Computed values

## C₅H₅Cs [Pnma, #62]
r²SCAN+rVV10 results
E(VB) − E(VB−1): 0.00 eV

## MoO₂Cl₂·H₂O [Pmn2₁, #31]
r²SCAN+rVV10 results
E(VB) − E(VB−1): 0.00 eV

## Ba₂NAt [R3̄m, #166]
r²SCAN+rVV10 results
E(VB) − E(VB−1): 0.25 eV

## NaNpTe₂O₈ [P1̄, #2]
r2SCAN results
E(VB) − E(VB−1): 0.49 eV

## C₃H₆N₄O [P2₁/c, #14]
r²SCAN+rVV10 results
E(VB) − E(VB−1): 0.00 eV

## BaCaMgAsP [Cmc2₁, #36]
r²SCAN+rVV10 results
E(VB) − E(VB−1): 0.20 eV

## LiBaP [P6₃/mmc, #194]
r²SCAN+rVV10 results
E(VB) − E(VB−1): 0.00 eV

## KI₂ [C2/m, #12]
r²SCAN+rVV10 results
E(VB) − E(VB−1): 0.00 eV

## Tl2ZrI2Br4 [C2/m]
r²SCAN+rVV10 results
E(VB) − E(VB−1): 0.10 eV

## Rb3AlSe3 [C2/m]
r²SCAN+rVV10 results
E(VB) − E(VB−1): 0.02 eV

## CaYCuTeS₂ [Cmcm, #63]
r2SCAN results
E(VB) − E(VB−1): 0.21 eV

## HoErO₂(CN₂) [P3m1, #156]
r2SCAN results
E(VB) − E(VB−1): 0.00 eV